Crystal, Symmetry, System, Method, Remark, Result
Y4Sb3O, P4/nmm, (001) surface, r2SCAN, -, r2SCAN-calculated energy of nondissociative adsorption of H₂O -0.87 eV
Ca₁₃Pb₂Ti₁₅Tc₂O₄₈, "P1, triclinic", -, r2SCAN, -, ρ_calc 4.79 g cm⁻³; signed distance to the hull of all other phases (positive above) 43 meV atom⁻¹; cohesive energy E_c 6.32 eV/atom
tantalum rhenium phosphide (Ta₂ReP), "I4̄2m, tetragonal", -, HSE06, -, theoretical bandgap 0.0 eV
cesium barium magnesium fluoride (CsBaMgF₅), "P4/nmm, tetragonal", -, HSE06, -, theoretical direct band gap 7.95 eV
Bi₃O₂S₂I, "P4mm, tetragonal", -, r²SCAN+D4, -, formation enthalpy -0.9 eV/atom
SbAs, "P2₁3, cubic", -, r²SCAN+rVV10, -, formation enthalpy 0.0 eV/atom
MgZnNiO3, P3m1, -, HSE06, the magnetic order is undecided, maximum local magnetic moment 1.71 Bohr magnetons; magnetization 0.00 T; energy of the lowest non-ferromagnetic order relative to the ferromagnetic state 0.0 meV per magnetic atom
Fe-Ni compound Fe₄Ni₅, "C2/m, monoclinic", -, r2SCAN, -, ρ_calc 8.54 g cm⁻³; signed distance to the hull of all other phases (positive above) 50 meV atom⁻¹; cohesive energy E_c 4.72 eV/atom; DOS at the Fermi level 0.66 per eV per atom
nickel cobalt oxide (Ni₃CoO₆), "R3, rhombohedral", -, r2SCAN, -, net spin moment 0.3 Bohr magnetons per atom
Pt-Zn-Al compound Pt₂ZnAl, "I4/mmm, tetragonal", -, r²SCAN+rVV10, -, shear elastic modulus 84 GPa; Young's modulus E 223 GPa
calcium molybdenum oxide (Ca₃MoO₆), "P2₁/c, monoclinic", (112)-oriented surface, r2SCAN, -, surface energy σ 1.0 J/m^2
MgGa₂SiN₄, "Pmn2₁, orthorhombic", -, r²SCAN+rVV10, -, bulk modulus K 196 GPa
indium tantalum nitride (In₂Ta₄N₅), "P6̄m2, hexagonal", -, r²SCAN+rVV10, -, formation enthalpy -1.0 eV/atom
silver beryllium tin selenide (Ag₂BeSnSe₄), "I4̄, tetragonal", -, r²SCAN+rVV10, -, ρ_calc 5.68 g cm⁻³; signed distance to the hull of all other phases (positive above) 15 meV atom⁻¹; cohesive energy E_c 3.50 eV/atom
Ga(NH₂)F₂, "P2₁2₁2₁, orthorhombic", -, vdW-DF3-opt2, -, net spin moment 0.0 Bohr magnetons per atom
cesium copper hafnium telluride (CsCuHfTe₃), "Cmcm, orthorhombic", (010)-oriented surface, r2SCAN, -, work function φ 1.3 eV
Hf-Ni-Pd compound Hf₂Ni₃Pd₃, "P6₃/mmc, hexagonal", -, r2SCAN, -, formation enthalpy -0.6 eV/atom
yttrium silver scandium sulfide (YAg₃Sc₂S₆), "P31m, trigonal", -, "the study of doping limits (r²SCAN, against HSE06's band edges)", -, n-type Fermi-level limit below E_C 1.19 eV
Bi11MnO11(SO3)6F, P1, (1-10) surface, r2SCAN, -, surface energy σ 0.4 J/m^2
barium yttrium copper sulfide (BaYCuS₃), "Cmcm, orthorhombic", point defect Hᵢ, "r²SCAN, against HSE06's band edges", -, donor ionization energy 0.43 eV; acceptor ionization energy ΔE_A from the valence band edge 1.69 eV; distance of the deepest charge transition level from the closer band edge 0.43 eV
Mg-Ni-Pt compound Mg₂NiPt, "Fm3̄m, cubic", -, r2SCAN, -, ρ_calc 8.55 g cm⁻³; signed distance to the hull of all other phases (positive above) 46 meV atom⁻¹; cohesive energy E_c 3.97 eV/atom; DOS at the Fermi level 0.34 per eV per atom
Hf-Co-Ru-Al compound HfCoRu₂Al₂, "P3̄m1, trigonal", -, r2SCAN, -, "Fermi velocity (RMS average) 5.03 10⁵ m/s; ω_p,a 4.11 eV; ω_p,b 4.11 eV; intraband plasma frequency for c-axis polarisation 3.59 eV"
CuAlP₂Se₆, "R3, rhombohedral", -, r²SCAN+D4, -, volume per atom 23 Å3/atom
scandium indium hafnium selenide (ScInHfSe₄), "P2₁/m, monoclinic", -, r²SCAN+rVV10, -, formation enthalpy -1.4 eV/atom